DFT results

r²SCAN on r²SCAN+rVV10 geometries predicts that the adsorbed product of the step O-Hf(NEt2)3* + NH3 → O-Hf(NH2)(NEt2)2* + HNEt2 (earlier: Hf(NEt2)4 binds at O-H and loses NEt2 as HNEt2) on α-cristobalite SiO2(101) with 4.9 single silanols per nm² (coverage 0.61 per nm²) (remark: the product may have lower forms) has an adsorbate-induced vacuum level shift relative to the adsorbate-free surface of -0.48 eV. r²SCAN on r²SCAN+rVV10 geometries predicts that intact adsorbed iPrOH on a-Al2O3 with F coverage of 7.2 nm⁻² (adsorbed at a surface density of 0.90 × 10¹⁴ per cm²) (remark: one small patch, and a learned potential made the glass; the surface is metastable, as it has a lower form) has an adsorbate-induced vacuum level shift relative to the adsorbate-free surface of -1.16 eV. r²SCAN on r²SCAN+rVV10 geometries gives intact adsorbed octafluorocyclobutane on hydroxylated monoclinic HfO2(-111), with 2.3 terminal OH and 2.3 bridging OH per nm² (coverage 0.76 per nm²) an adsorbate-induced vacuum level shift relative to the adsorbate-free surface of -0.26 eV. r²SCAN on r²SCAN+rVV10 geometries gives the adsorbed product of the step Si-H* + SiHCl3 → Si-SiHCl2* + HCl on Si(100)-(2×1), with one H on each dimer atom (coverage 0.85 per nm²) (remark: the product may have lower forms) an adsorbate-induced vacuum level shift relative to the adsorbate-free surface of 0.21 eV.